{"formula": "amorphous oxide of In and Ga in the atomic ratio 1:2", "case": "O atom (bonded to 1 In and 2 Ga; to 3 Ga without the defect; 3.82 Å from the defect) at an O vacancy (charge +2; the missing O was bonded to 2 Ga; nearest metals Ga at 1.9 Å, Ga at 2.7 Å, Ga at 2.8 Å, In at 2.8 Å and Ga at 3.1 Å)", "xc": "r2SCAN", "remark": "such values missed their lab check; a learned potential made the glass", "¹⁷O quadrupolar coupling constant C_Q [MHz]": 3.67, "asymmetry parameter η of the electric field gradient tensor": 0.82}
{"formula": "a 3-atom Sn cluster on W(110), with half a layer of O in threefold hollows (2×1)", "case": "unreacted with the surface", "xc": "PBEsol", "remark": "the same calculation in r2SCAN+rVV10 missed its lab check", "energy of the heaped or upright form relative to the flat-lying form [eV]": 0.83}